First-principles data

* CoAu<sub>2</sub>Ni<sub>2</sub> (I4mm, No. 107): HSE06 hybrid DFT computed energy gap 0.0 eV
* InBi (P-6m2): AM05 computed energy gap 0.0 eV
* ditantalum pentoxide (Ta<sub>2</sub>O<sub>5</sub>) (C2/m, No. 12): evGW@r²SCAN computed energy gap 6.0 eV [measured: Ta2O5 (phase not stated): band gap = 3.9 eV]
* LiMgLa<sub>2</sub>Ru<sub>2</sub>Si<sub>4</sub> (C222, No. 21), -1.5% biaxial strain in the (001) plane: vdW-DF2 computed energy gap 0.0 eV